First-principles data

PW91 gives an atomically thin sheet of PtSe8SnZr2 an EA of 5.08 eV.
SevenNet-l3i5 (machine-learned potential) gives MoSi6W2 in C2/m (+2.4% uniaxial strain along [001], other dimensions held) an E_strain of 6.872 meV atom⁻¹ and a tension-positive uniaxial stress of 6.592 GPa.
GFN1-xTB (tight binding) gives AgBr2Cu in R-3m a calculated band-gap energy of 1.20 eV.
PBE+D3(BJ) predicts that AsGaInP in R3m has a K0 of 66 GPa.
GGA-PBEsol gives zincblende BP (-2.4% biaxial strain in the (110) plane) a density of 3.130 g/cm3, a mean NN distance of 1.919 Å, a smallest first-neighbour distance of boron of 1.919 Å, a longest B bond length in the first coordination shell of 1.943 Å and a strain perpendicular to the (110) plane of 0.737 %. Measurements on unstrained BP (sphalerite, F-43m) find a density of 2.97 g/cm³ (theoretical (X-ray) density).
SevenNet-l3i5 (machine-learned potential) predicts that NbO8ScSr4 in C2/m has a ΔHf of -2.96 eV per atom.
GW (G₀W₀@PBE) predicts that As2MgO8Si in Amm2 has a calculated smallest valence-to-conduction band gap at the same k-point of 4.900 eV.
GGA-PBEsol gives AlN4ScY2 in R3m (R3m order with 30% unlike pairs) an energy relative to the R3m ordering with 20% unlike pairs of -4.084 meV atom⁻¹.